Q: What does r2SCAN+D3(BJ) give for GaAgS₂ (P3m1, No. 156)?
A: The density of states N(E) averaged over approximately E_F ± 0.2 eV is 0.683 states/eV per atom.